Simulation summary

In2La6NO in No. 225 by r2SCAN → volume per atom 26.7 Å³/atom
FeSiV2 in No. 40 by r2SCAN → volume per atom 12.1 Å³/atom